Calculations on ordered Mg<sub>0.25</sub>Hg<sub>0.25</sub>Zn<sub>0.5</sub>Te<sub>0.75</sub>Se<sub>0.25</sub> (P1, No. 1) with PBEsol yield a polycrystalline shear wave velocity of 1.755 km/s and a θ<sub>D</sub>^el of 190.4 K. Calculations on an yttrium dopant on a strontium site (Y<sub>Sr</sub>) (site 3 of 3) in Sr<sub>3</sub>Sc<sub>4</sub>O<sub>9</sub> (R3, No. 146) (sublattice concentration 1/6) with TM (remark: doubtful: it includes the strain energy of another functional's geometry) yield an energy of substitution of 0.2 eV. With SOGGA, we obtain for the (10-10) face of kotulskite (palladium monotelluride) (slab thickness = 3.6 Å) a surface energy σ of 0.5 J/m2. Calculations on Y<sub>2</sub>S<sub>2</sub>Se (Immm, No. 71) with HSE06 yield a calculated largest gap near E<sub>F</sub> of 2.747 eV and a calculated HOMO-LUMO gap of 2.747 eV. Calculations on the (001) surface of KNO2 (P21/c) (13.4 Å film) with HSE06 yield a mean nearest-neighbour distance of 1.623 Å, a z<sub>max</sub> − z<sub>min</sub> of the slab's atomic positions of 12.00 Å and a min. internuclear distance of 1.235 Å. With HSE06, we obtain for W<sub>4</sub>Rh<sub>5</sub>Zn(101) (P4/mmm, No. 123) (slab thickness = 8.2 Å) a work function of 4.2 eV. Calculations on a gallium dopant on an aluminum site (Ga<sub>Al</sub>) in H<sub>6</sub>AlO<sub>4</sub>I (C2/c, No. 15) (sublattice concentration 1/4) with DD-r2SCANH yield a calculated largest gap near E<sub>F</sub> of 7.189 eV and a calculated HOMO-LUMO gap of 7.189 eV. With HSE06, we obtain for a neutral Ir-on-Co antisite (next to 4 Si) in IrCo3Si2 (Pmc21) (24-atom cell) (remark: doubtful: the cells may be in different spin or electronic states, so their differences needn't come from the stated change) a D(E) averaged from about 0.4 eV below to about 0.4 eV above E<sub>F</sub> of 0.235 states/eV per atom, a degree of spin polarisation around E<sub>F</sub> of -19.33 %, a net magnetic moment of the simulation cell (spin only) of 11.75 μB and a largest atomic spin magnetic moment of 1.864 μB. Calculations on a 2D sheet of ordered In<sub>0.5</sub>Ga<sub>0.5</sub>Se (Pmma, No. 51) (1 monolayer) with rVV10 yield a heat of formation of -0.4 eV per atom. With PBEsol, we obtain for a copper dopant on a beryllium site (Cu<sub>Be</sub>) in strontium tetrafluoroberyllate (SrBeF<sub>4</sub>) (P2<sub>1</sub>/c, No. 14) (sublattice concentration 1/8) a net magnetic moment of the simulation cell (spin only) of 1 μB and a largest atomic spin magnetic moment of 0.697 μB. With PBEsol, we obtain for a neutral vacancy on the copper sublattice (V<sub>Cu</sub>) in CuSnSb<sub>2</sub> (I-42d, No. 122) (32-atom host supercell) a mean outward NN displacement Δr around the defect of -0.328 Å and a largest atomic shift in the host crystal of 0.332 Å. With OFR2, we obtain for a selenium dopant on an arsenic site (Se<sub>As</sub>) in Al<sub>4</sub>N<sub>2</sub>PAs (P3m1, No. 156) (sublattice concentration 1/4) a D(E) averaged from about 0.4 eV below to about 0.4 eV above E<sub>F</sub> of 0.127 states/eV per atom. Experiment gives undoped SrSnO3 (Pnma) a band gap of 4.16 eV. Calculations on a bismuth dopant on a tin site (Bi<sub>Sn</sub>) in orthorhombic strontium tin oxide (Pnma, No. 62) (sublattice concentration 1/8) with DD-r2SCANH (remark: doubtful) yield a calculated largest gap near E<sub>F</sub> of 1.759 eV. With r²SCAN, we obtain for an indium dopant on a germanium site (In<sub>Ge</sub>) (site 3 of 3) in γ-lead tetragermanate (sublattice concentration 1/8) a lattice parameter a of 7.222 Å, a lattice parameter b of 11.23 Å, a lattice parameter c of 4.792 Å, a mean dopant–neighbour distance over the 4 closest atoms of 2.089 Å and a volume change per atom of -0.596 %. With LDA, we obtain for an antimony dopant on a sulfur site (Sb<sub>S</sub>) (site 7 of 8) in TiSn<sub>3</sub>S<sub>8</sub> (P3m1, No. 156) (sublattice concentration 1/24) (remark: doubtful: the moment doesn't fit the electron count, so bands are partly filled on this k-mesh) a net magnetic moment of the simulation cell (spin only) of 0.730 μB and a largest atomic spin magnetic moment of 0.244 μB. Calculations on Sc<sub>5</sub>Pt<sub>4</sub>Ga (P4/mmm, No. 123) with r²SCAN yield a lattice parameter a of 3.305 Å and a lattice parameter c of 16.43 Å. With WC, we obtain for Hf substituting for Ti (site 2 of 2) in Ca3LaTi4O12 (Pm) (1 in 8) (remark: doubtful: it includes the strain energy of another functional's geometry) an energy of substitution of -0.5 eV. With vdW-DF3-opt2, we obtain for CdInGaSiAs<sub>4</sub> (I-4, No. 82) a ΔE<sub>mix</sub> vs. I-42m CdIn<sub>2</sub>SiAs<sub>4</sub> and I-42m CdGa<sub>2</sub>SiAs<sub>4</sub> of -1.506 meV/atom. Calculations on the (001) surface of Hf4AuS8 (F-43m) (15.6 Å film) with PBEsol yield a mean nearest-neighbour distance of 2.440 Å, a z<sub>max</sub> − z<sub>min</sub> of the slab's atomic positions of 13.49 Å and a min. internuclear distance of 2.336 Å. With PBEsol+DMFT, we obtain for NiAs-type VS (P63/mmc) a max. long-lived d moment (PM state) of 0.498 μB, a maximum equal-time d-shell moment of 1.971 μB and a mass enhancement m*/m of 1.531. In experiments on AuAl (β), the formation enthalpy is -77.4 kJ/mol. Calculations on AuAl (I4/mcm, No. 140) with r²SCAN yield a heat of formation of -0.3 eV per atom. With r²SCAN, we obtain for AuCu<sub>3</sub>In(001) (Imma, No. 74) (slab thickness = 6.4 Å) a work function of 4.2 eV. Calculations on magnesium metagermanate ilmenite(10-11) (slab thickness = 8.2 Å) with SCAN yield an electron affinity of 3.2 eV. Calculations on MgAg<sub>2</sub>GeO<sub>4</sub>(100) (I-4, No. 82) (slab thickness = 12.5 Å) with LDA yield an electron affinity of 5.9 eV.